Computed values

LuHfNi2Ga4 (Amm2) | HSE12 | average DOS within approximately ±0.2 eV of the Fermi level 0.146 states/eV per atom
Ti<sub>5</sub>Pd (P4/mmm), +1.6% uniaxial deformation along [001] | DFT (LDA) | average DOS within approximately ±0.2 eV of the Fermi level 1.304 states/eV per atom
InGeBi (Cm) | AM05 | average DOS within approximately ±0.2 eV of the Fermi level 0.428 states/eV per atom
nickel germanide (C2/m), ε<sub>biax</sub> = +1% in the (001) plane | r2SCAN+rVV10 | average DOS within approximately ±0.2 eV of the Fermi level 0.366 states/eV per atom | E<sub>strain</sub> 2.107 meV atom⁻¹ | direction-averaged in-plane stress σ<sub>ip</sub> (positive for tension) 2.676 GPa
WPt<sub>2</sub>Se<sub>4</sub>STe (Cm) | DFT-PBEsol | average DOS within approximately ±0.2 eV of the Fermi level 0.439 states/eV per atom
TiCu<sub>2</sub> (Cmcm) | DFT-HSE06 | average DOS within approximately ±0.2 eV of the Fermi level 0.182 states/eV per atom
Zr<sub>3</sub>GaC (Cmcm) | DFT (LDA) | average DOS within approximately ±0.2 eV of the Fermi level 0.749 states/eV per atom
niobium monocarbide (F-43m) | DFT-HSE06 | average DOS within approximately ±0.2 eV of the Fermi level 0.335 states/eV per atom | ⟨v<sub>F</sub>⟩ 7.359 10⁵ m/s | isotropic shear modulus μ (Hill approximation) 82.75 GPa | Young's modulus (Voigt–Reuss–Hill average) 221.2 GPa | E − E<sub>rocksalt</sub> 616.1 meV atom⁻¹ | polycrystalline Poisson's ratio ν (Hill average) 0.337 [measured: NbC (Fm-3m): shear modulus = 167 GPa (average shear modulus), Young's modulus = 580 GPa; NbC (cubic, Fm-3m): Poisson's ratio = 0.22 (293 K)]